Computed values

We ran r2SCAN on Si substituting for Co at the coincidence interface of B20 CoSi(001) with bcc Ta(110) (most stable site, one antisite atom per 1.15 nm², matched at 6:15 surface cells, rotated by 1°, Ta strained by 2.7% and -3.2%) (remark: an idealized interface, with no sites tried inside the Ta; the host has moments that may be an artifact; the interface was relaxed in a higher electronic state) and found that its minimum Si-Co separation at the Si antisite is 2.27 angstrom, its nearest-neighbor Si-Si separation around the Si antisite is 2.38 angstrom, its minimum Si-Ta separation at the Si antisite is 2.51 angstrom, its Si antisite Bader charge is -0.13 e and its volume of the Voronoi cell centred on the Si antisite atom is 13.0 Å3.

We ran r2SCAN on Si substituting for Co at the coincidence interface of B20 CoSi(001) with Ru(0001) (most stable site, one antisite atom per 0.96 nm², matched at 5:15 surface cells, rotated by 11.6°, Ru strained by 2.5% and -1.4%) (remark: an idealized interface, with no sites tried inside the Ru; the host has moments that may be an artifact; the interface was relaxed in a higher electronic state) and found that its minimum Si-Co separation at the Si antisite is 2.24 angstrom, its minimum Si-Ru separation at the Si antisite is 2.27 angstrom, its nearest-neighbor Si-Si separation around the Si antisite is 2.33 angstrom, its Si antisite Bader charge is 0.56 e and its volume of the Voronoi cell centred on the Si antisite atom is 11.3 Å3.